Calculated properties

r²SCAN run on amorphous InGaZnO4 quenched at 270 K/ps, O atom (neighbours Ga at 1.82 Å (which has 3 O), Zn at 2.07 Å (4 O), Zn at 2.12 Å (5 O), In at 2.38 Å (6 O); 2.65 Å from the defect) at an O vacancy (charge +1; the missing O was bonded to 2 Ga and 1 Zn; nearest metals Ga at 1.8 Å, Ga at 2.0 Å, Zn at 2.5 Å, Zn at 3.1 Å and In at 3.3 Å) (remark: a learned potential made the glass; this form is never the stable one in HSE06) finished: spin-up minus spin-down s-electron count in the atomic PAW sphere = 0.004 electrons, p-projected spin density integrated over the atomic PAW sphere = 0.079 electrons